Formula & System & Method & Remark & Result \\
\hline
Cl_O in amorphous In-Ga-Zn-O (In:Ga:Zn = 1:1:2) & site-averaged value & DD-PBE0 & a learned potential made the glass; not checked against measurements; the sites that gave a value needn't be typical & energy change on filling the oxygen vacancy from ½Cl$_2$ (charge 0 before and +1 after, Fermi level at the conduction band edge, negative if favourable) -1.36 eV \\
N on O's site in amorphous Ga-Zn oxide (Ga:Zn = 1:2) & mean over sites & HISS & a learned potential made the glass; not checked against measurements, and a related check on crystals missed & energy change on filling the oxygen vacancy from ½N$_2$ (charge 0 before and -1 after, Fermi level at the conduction band edge, negative if favourable) -0.60 eV; energy change on filling the oxygen vacancy from ½N$_2$ (charge +2 before and -1 after, Fermi level at the conduction band edge, negative if favourable) -2.23 eV \\
N on O's site in amorphous Ga-Zn oxide (Ga:Zn = 2:1) & mean over 6 sites with 3 Ga around the replaced O & HSE06 hybrid DFT & a learned potential made the glass; not checked against measurements, and a related check on crystals missed & energy change on filling the oxygen vacancy from ½N$_2$ (charge 0 before and -1 after, Fermi level at the conduction band edge, negative if favourable) -1.13 eV; energy change on filling the oxygen vacancy from ½N$_2$ (charge +2 before and -1 after, Fermi level at the conduction band edge, negative if favourable) -2.12 eV \\
one Cl atom replacing one O atom in amorphous Ga-Zn oxide (Ga:Zn atomic ratio 1:1) & site-averaged value & DD-PBE0 & a learned potential made the glass; not checked against measurements & energy change on filling the oxygen vacancy from ½Cl$_2$ (charge 0 before and +1 after, Fermi level at the conduction band edge, negative if favourable) -1.05 eV; energy change on filling the oxygen vacancy from ½Cl$_2$ (charge +2 before and +1 after, Fermi level at the conduction band edge, negative if favourable) -3.34 eV \\